Crystal & Symmetry & experiment & Method & Remark & Result \\
\hline
tetragonal Al$_2$BiAs & I$\bar{4}$2d, #122 & - & HSE06+D3 & - & formation energy -0.21 eV per atom \\
alpha-TeO2 & P41212 & formation enthalpy -77.1 kcal/mol (298 K) & HSE06 & - & formation energy -0.93 eV per atom \\
tetragonal Sr$_2$ZnMoO$_6$ & - & - & evGW0 from r²SCAN & - & lowest direct quasiparticle bandgap at the evGW₀ level 4.43 eV \\
MgFe2Mo2O8Cl2 & C2/m & - & r²SCAN+U & without scattering by spins & r2SCAN+U phonon thermal conductivity in the a direction at 300 K from Boltzmann transport theory 1.99 W m⁻¹ K⁻¹; lattice contribution to the thermal conductivity along b at 300 K (Peierls–Boltzmann equation, r2SCAN with a Hubbard U correction) 1.90 W m⁻¹ K⁻¹; lattice thermal conductivity along the c axis at 300 K (BTE, r2SCAN+U) 1.85 W m⁻¹ K⁻¹; maximum directional κ$_L$ at 300 K from the r2SCAN+U phonon Boltzmann transport equation 2.01 W m⁻¹ K⁻¹; average κ$_L$ at 300 K without isotope scattering (r2SCAN+U, phonon BTE) 1.93 W m⁻¹ K⁻¹ \\